Simulation summary

| formula | symmetry | system | theory | remark | result |
|---|---|---|---|---|---|
| tetragonal HfTiNi2Cu2In2 | P-4m2 | P-4m2-type order, 33% pairs of dissimilar atoms | BEEF-vdW | - | near-Fermi-level density of states (DOS, window half-width ≈ 0.4 eV) 0.509 states/eV per atom |
| monoclinic MnTaSe3 | P2_1/m | - | PET-OMat-S (machine-learned potential) | doubtful: it includes the strain energy of another functional's geometry | ΔHf -0.62 eV/atom |